First-principles data

At the r²SCAN+rVV10 level, CpH adsorbed on Ru(0001), with a quarter layer of O in hcp hollows (2×2) (adsorbed without dissociation, 0.99/nm²) (remark: a bond of the surface opens) shows a shortest bond from adsorbate C to surface Ru of 2.17 Å, a shortest bond from adsorbate C to surface O of 1.44 Å, a largest change in C-C bond length on adsorption of 0.180 Å and a largest change in C-H bond length on adsorption of 0.014 Å.
According to rev-vdW-DF2, a cyclo[CH2CH2CHCHCH] adsorbate on CsCl-type RuSi(110), Ru/Si-terminated has a shortest bond from adsorbate C to surface Ru of 2.23 Å and a longest C-C bond length within the adsorbate of 1.56 Å.
At the r²SCAN+rVV10 level, CpH adsorbed on bare RuAl(110) (adsorbed without dissociation, 1.00/nm²) shows a shortest bond from adsorbate C to surface Ru of 2.19 Å and a largest change in C-C bond length on adsorption of 0.087 Å.